DFT results

crystal  symmetry  system  theory  result  observed
rock-salt TiC  Fm-3m  (110) surface, 12.3 Å thick film  PBEsol  work function 3.98 eV  work function 3.7 eV ((110) face)
SbI3Cl2F6  P-1  -  LDA  mean electron effective mass 1.77 m_e  -
SrAu2O4  I4_1/a  -  PBE+D3  formation energy -1.19 eV/atom  -
NiAs-type PtSn  -  (10-10) surface, 14.3 Å thick film  PBE  work function 4.28 eV  -